Computed values

β-RbCrCl3 [C2/m] by DFT (LDA) (remark: not the ground state; doubtful: the gap is so narrow that the bands may be crossed or inverted) -> computed E_gap 0.13 eV